Calculated properties

compound  symmetry  case  theory  remark  result
Al₄GaP₂As₃  No. 119  +0.75% uniaxial deformation along [110]  rev-vdW-DF2  -  cell volume per atom 22.2 Å^3/atom
MgYZn2Ga  I-4m2  -  HSE06  without LO-TO splitting  highest-frequency Γ mode without LO–TO splitting 268 1/cm
Sr₃GeO₄  No. 38  -  vdW-DF2  -  cell volume per atom 17.7 Å^3/atom
Mg-Y-Mn compound Mg₃Y₂Mn  No. 123  -  r2SCAN  doubtful: it relaxed to a cell whose proportions differ from the given one's by over 8%  elastic stiffness constant C13 41.43 GPa; elastic stiffness constant C33 58.95 GPa; elastic stiffness constant C44 45.40 GPa; maximum spin magnetic moment on a single atom 4.431 μ_B; Poisson's ratio (Hill) 0.265; longitudinal wave velocity of the polycrystalline aggregate 4.767 km s⁻¹